First-principles data

ordered In₀.₅Ga₀.₅As [Cm], +0.8% uniaxial strain along [010] by PET-OMat-S+D3(BJ) (machine-learned potential) => E_strained − E_unstrained 0.422 meV atom⁻¹, uniaxial stress (tension positive) 0.646 GPa
wurtzite indium(III) nitride [P6₃mc], +1.6% biaxial strain in the (0001) plane by GFN1-xTB (tight binding) => E_strained − E_unstrained 3.623 meV atom⁻¹, mean in-plane stress σ_∥ (positive = tensile) 2.044 GPa
AgAu₂Co [Pmm2], +1.5% biaxial strain in the (001) plane by EAM (force field) => E_strained − E_unstrained 3.858 meV atom⁻¹, mean in-plane stress σ_∥ (positive = tensile) 2.628 GPa
rhombohedral elemental bismuth [R3̄m], -1.5% biaxial strain in the (0001) plane by PET-OMat-S (machine-learned potential) => E_strained − E_unstrained 3.136 meV atom⁻¹, mean in-plane stress σ_∥ (positive = tensile) -0.895 GPa
ordered InP₀.₇₅As₀.₂₅ [R3m], +3.38% shear strain between [1-100] and [0001] by CHGNet 0.3.0 (machine-learned potential) => E_strained − E_unstrained 0.558 meV atom⁻¹, shear stress component 0.202 GPa
boron nitride (BN) [P6̄m2], -1.5% uniaxial strain along [11-20] by rev-vdW-DF2 => E_strained − E_unstrained 5.467 meV atom⁻¹, uniaxial stress (tension positive) -13.11 GPa
W₂ZnCdO₈ [P2], +0.8% biaxial strain in the (100) plane by GGA-PBEsol => E_strained − E_unstrained 0.848 meV atom⁻¹, mean in-plane stress σ_∥ (positive = tensile) 1.617 GPa
Nb3WO8 [P2/m], -2% uniaxial strain along [010] by GGA-PBEsol (remark: doubtful) => E_strained − E_unstrained 4.378 meV atom⁻¹
InGaO3 [R3c], -1.5% biaxial strain in the (11-20) plane by GGA-PBE => E_strained − E_unstrained 4.609 meV atom⁻¹, mean in-plane stress σ_∥ (positive = tensile) -4.103 GPa
spinel ZnIn2O4 [Fd-3m], -0.5% biaxial strain in the (001) plane by GGA-PBE => E_strained − E_unstrained 0.472 meV atom⁻¹, mean in-plane stress σ_∥ (positive = tensile) -0.943 GPa
HfZrS2Se2 [Pm], +2.4% uniaxial strain along [010] by PET-OMat-S+D3(BJ) (machine-learned potential) => E_strained − E_unstrained 4.574 meV atom⁻¹, uniaxial stress (tension positive) 2.604 GPa
zinc-blende CdTe [F-43m], +0.5% uniaxial strain along [001] by PET-OMAD-S (machine-learned potential) => E_strained − E_unstrained 0.080 meV atom⁻¹, uniaxial stress (tension positive) 0.135 GPa
Sc4Al3N7 [R-3m], -4.5% biaxial strain in the (0001) plane by GGA-PBEsol => E_strained − E_unstrained 77.34 meV atom⁻¹, mean in-plane stress σ_∥ (positive = tensile) -29.59 GPa
Ge₂N₂O [Cmc2₁], -1.2% uniaxial strain along [001] by PET-OMat-S (machine-learned potential) => E_strained − E_unstrained 1.744 meV atom⁻¹, uniaxial stress (tension positive) -2.873 GPa
bismuth trichloride (BiCl₃), sheet, +1.6% uniaxial strain in its plane, at right angles to a shortest lattice vector, other dimensions held by PET-MAD-S 1.6+D3(BJ) (machine-learned potential) => E_strained − E_unstrained 0.475 meV atom⁻¹, 2D uniaxial stress σ (positive in tension) 0.189 N/m
AlCr₂As [P2₁], -3% biaxial strain in the (100) plane by GGA-PBEsol (remark: doubtful) => E_strained − E_unstrained 23.83 meV atom⁻¹
SnMgS₂, sheet, +2% uniaxial strain along a shortest lattice vector by GGA-PBE => E_strained − E_unstrained 1.332 meV atom⁻¹, 2D uniaxial stress σ (positive in tension) 0.656 N/m
Mn2Fe3 [Fmmm], +1.2% uniaxial strain along [010] by MEAM (force field) => E_strained − E_unstrained 1.003 meV atom⁻¹, uniaxial stress (tension positive) 2.243 GPa
Sn₂MgO₃, sheet, +2% uniaxial strain along a shortest lattice vector by r²SCAN => E_strained − E_unstrained 3.735 meV atom⁻¹, 2D uniaxial stress σ (positive in tension) 1.759 N/m
ordered Sc₀.₈In₀.₂N [R3̄m], +0.8% biaxial strain in the (0001) plane by GGA-PBEsol => E_strained − E_unstrained 2.119 meV atom⁻¹, mean in-plane stress σ_∥ (positive = tensile) 3.725 GPa
Al₃Ga₅As₂Sb₆ [Pm], +0.8% uniaxial strain along [010] by GGA-PBEsol => E_strained − E_unstrained 0.349 meV atom⁻¹, uniaxial stress (tension positive) 0.595 GPa
wurtzite SiGe [P63mc], +2% uniaxial strain along [1-100] by GGA-PBE => E_strained − E_unstrained 3.912 meV atom⁻¹, uniaxial stress (tension positive) 2.846 GPa
body-centered tetragonal zinc(II) oxide, -0.75% uniaxial strain along [100] by GGA-PBEsol => E_strained − E_unstrained 0.168 meV atom⁻¹, uniaxial stress (tension positive) -0.488 GPa
ordered SnSe₁.₂₅S₀.₇₅ [Cm], +2% biaxial strain in the (010) plane, other dimensions held by r²SCAN => E_strained − E_unstrained 5.578 meV atom⁻¹, mean in-plane stress σ_∥ (positive = tensile) 1.753 GPa
MgSrSe₂ [R3̄m], -2.25% biaxial strain in the (0001) plane by GGA-PBEsol => E_strained − E_unstrained 8.239 meV atom⁻¹, mean in-plane stress σ_∥ (positive = tensile) -2.402 GPa
GeSi₂ [C2/m], +3% biaxial strain in the (001) plane by GGA-PBEsol (remark: doubtful) => E_strained − E_unstrained 19.47 meV atom⁻¹
ScInN2 [P3m1], -2% biaxial strain in the (0001) plane by revPBE+D3(BJ)-ATM => E_strained − E_unstrained 8.075 meV atom⁻¹, mean in-plane stress σ_∥ (positive = tensile) -4.479 GPa
Ga₄In₂Se₃S₃, sheet, +6% uniaxial strain along a shortest lattice vector by GGA-PBEsol => E_strained − E_unstrained 19.71 meV atom⁻¹, 2D uniaxial stress σ (positive in tension) 3.357 N/m
Al₂ScYN₄ [P2/m], -1.5% biaxial strain in the (001) plane by optB88-vdW => E_strained − E_unstrained 7.781 meV atom⁻¹, mean in-plane stress σ_∥ (positive = tensile) -7.919 GPa
NbWSi4 [Amm2], +2.4% biaxial strain in the (010) plane, other dimensions held by PET-OMAD-S (machine-learned potential) => E_strained − E_unstrained 19.87 meV atom⁻¹, mean in-plane stress σ_∥ (positive = tensile) 8.956 GPa
ordered Sn₀.₂₅Si₀.₂₅Ge₀.₅ [P3m1], +1% biaxial strain in the (0001) plane by PET-MAD-S 1.6 (machine-learned potential) => E_strained − E_unstrained 2.143 meV atom⁻¹, mean in-plane stress σ_∥ (positive = tensile) 1.350 GPa
Al₂Sc₂YN₅ [R3m], -1% biaxial strain in the (0001) plane by GGA-PBEsol => E_strained − E_unstrained 3.476 meV atom⁻¹, mean in-plane stress σ_∥ (positive = tensile) -5.109 GPa